1. BaV8O16 (space group P-1): r2SCAN+U volume 11.7 A^3/atom
2. Ni4Mg9Y11 (space group #65): r2SCAN volume 24.5 A^3/atom